[LAK] boron nitride (BN), nanosheet: electron affinity = 0.99 eV
[DFT-LDA] SnPtSe4, sheet, +1.2% uniaxial strain in its plane, at right angles to a shortest lattice vector: electron affinity = 4.84 eV
[LDA+U] MnBi2Te4 (manganese bismuth telluride), nanosheet: electron affinity = 4.20 eV
[PBE+D3] Bi2SeS2, nanosheet: electron affinity = 3.83 eV
[PW91] platinum(IV) selenide (PtSe2), nanosheet, fixed PtS2 cell: electron affinity = 4.34 eV
[r2SCAN meta-GGA] Ga2SeS, nanosheet (remark: doubtful): electron affinity = 3.50 eV
[PBE+D3(BJ)] GeSnI4, sheet, +0.75% biaxial strain in its plane: electron affinity = 4.04 eV
[HSE06@PBE] GeBi2Te4, nanosheet (remark: doubtful): electron affinity = 4.53 eV
[DFT (PBE)] tungsten disulphide (WS2), nanosheet, +0.5% equibiaxial in-plane strain: electron affinity = 3.96 eV
[RPBE] InGaS2 (indium gallium sulfide), nanosheet (remark: doubtful): electron affinity = 4.63 eV
[HSE06@PBE] cadmium(II) iodide (CdI2), nanosheet: electron affinity = 3.65 eV
[r2SCAN meta-GGA] CPH6F, sheet (remark: doubtful): electron affinity = 1.81 eV
[MS2] InBiPBr, nanosheet, +4% equibiaxial in-plane strain (remark: doubtful): electron affinity = 5.09 eV
[PBEsol+U] nickel(II) metavanadate (NiV2O6), nanosheet, +0.5% equibiaxial in-plane strain: electron affinity = 4.47 eV
[r2SCAN meta-GGA] Si3C5, sheet (remark: doubtful): electron affinity = 4.10 eV
[r2SCAN meta-GGA] SiPH6F, nanosheet (remark: doubtful): electron affinity = 1.89 eV
[DFT (PBE)] Mg2SnBr6 (magnesium tin bromide), nanosheet, +1.6% equibiaxial in-plane strain: electron affinity = 3.39 eV
[DFT (PBE)] magnesium diiodide (MgI2), nanosheet: electron affinity = 2.80 eV
[DFT (PBE)] HfZrSe4 (hafnium zirconium selenide), nanosheet, uniaxially strained in-plane by -1.2%, normal to a shortest lattice vector: electron affinity = 5.09 eV
[DFT (PBE)] ZrPtSe4, sheet: electron affinity = 5.00 eV
[TPSS] ScGe2SbS5, sheet, -2% biaxial strain in its plane (remark: doubtful): electron affinity = 5.60 eV
[DFT (PBEsol)] PtSSe, nanosheet, +1.2% equibiaxial in-plane strain (remark: doubtful): electron affinity = 4.59 eV
[optB88-vdW] Hf3SSe3Te2, nanosheet (remark: doubtful): electron affinity = 4.93 eV
[DFT (PBE)] tungsten(IV) selenide (WSe2), nanosheet, fixed WS2 cell: electron affinity = 3.50 eV